Computed values

[r2SCAN+rVV10] SF₆ on the (0001) surface of θ-TaN with a full NH layer in the positions of the next N, associative (non-dissociative) adsorption at 1.12 nm⁻² (remark: an idealized termination; at best metastable, as a reacted form is lower in r2SCAN+rVV10): shortest non-bonded adsorbate F to surface H distance = 2.52 angstrom, largest Δr(S–F) upon adsorption = 0.003 angstrom